amorphous InGaZnO4, O atom (bonded to 2 In and 2 Zn; 3.29 Å from the defect) at an O vacancy (charge +2; the missing O was bonded to 1 Ga and 2 Zn; nearest metals Zn at 2.0 Å, Zn at 2.0 Å, Ga at 2.6 Å, Ga at 2.9 Å and In at 3.7 Å) by HSE06 on r²SCAN geometries (remark: such values missed their lab check; a learned potential made the glass; includes a lasting rearrangement of the glass) => quadrupole coupling C_Q of ¹⁷O 3.65 MHz